Computed values

Mg3HgS4 (Pmn21), (010) surface, ending in MgHgS2 over Mg2S2
functional: r²SCAN
outward shift δz of outer S atoms with respect to mid-slab: 0.13 Å
outward shift δz of outer Mg atoms with respect to mid-slab: -0.47 Å
outward shift δz of outer Hg atoms with respect to mid-slab: -0.58 Å